Calculated properties

compound & symmetry & case & experiment & theory & theoretical band gap [eV] \\
\hline
2H-WS2 & P63/mmc, No. 194 & [11-20]–[0001] shear strain: +2.25% & unstrained WS2 (P63/mmc): band gap 1.4 eV (indirect, bulk) & DD-PBE0 & 1.55 \\
MnAl2Te4 & I-42m, No. 121 & - & - & evGW0@r2SCAN & 2.56 \\
Rb2SnBrCl3I2 & Fmm2, No. 42 & - & - & evGW0@r2SCAN & 3.91 \\
LiCuAl2S4 & I-4, No. 82 & at the lattice parameters of LiCuAl2Se4 & - & evGW@r2SCAN & 3.47 \\
Ta5NbC2N4 & Amm2, No. 38 & - & - & HSEsol & 0.00 \\
K4CaSnSe2Te2 & Pm, No. 6 & at the lattice parameters of K4SnPbSe2Te2 & - & HSE06 & 1.83 \\
PtNiCu2 & P4/mmm & - & - & r²SCAN & 0.00 \\
Al3BP4 & Pmm2 & - & - & HSE06 & 1.65 \\
TaTi2C2N & P3m1, No. 156 & - & - & vdW-DF3-opt2 & 0.00 \\
MnNi2Ga & P4/mmm, No. 123 & - & MnNi2Ga (phase not stated): band gap 0 eV (metallic, no gap) & PBEsol+DMFT & 0.00 \\
wurtzite BP & P63mc & +1.6% uniaxial strain along [0001] & unstrained BP (zinc blende, F-43m): band gap 2.0 eV & WC & 0.91 \\
Nb2VMn3 & P4/mmm & - & - & r²SCAN & 0.00 \\
GePb5C2 & Pmm2, No. 25 & - & - & r²SCAN & 0.00 \\
TiTa2NbC2 & Pm, No. 6 & - & - & HISS & 0.00 \\
NaNbTe2 & P-6m2, No. 187 & - & - & SCAN0 & 1.49 \\
Ti3MoSi2 & P-3m1 & - & - & HSE06 & 0.00 \\
H2Cd2O3 & P-3m1, No. 164 & - & - & BEEF-vdW & 0.79 \\
BaMg2O3 & Immm, No. 71 & P = 12 GPa & - & GW (G0W0@r2SCAN) & 5.10 \\
LaAuAs & P63/mmc, No. 194 & - & - & HISS & 0.00 \\
ZrIr2SSe5 & Cm, No. 8 & P = 4.5 GPa & - & SCAN & 0.00 \\
LiZrPdIn & F-43m & on the lattice of LiTiPdIn & - & HSE06 & 1.04 \\
Rb2SiGeH6 & Pm & - & - & HSE06 & 3.04 \\
NbTa3CN3 & P3m1, No. 156 & - & - & HSE06 & 0.00 \\
W4NbC5 & Amm2, No. 38 & - & - & HSEsol & 0.00 \\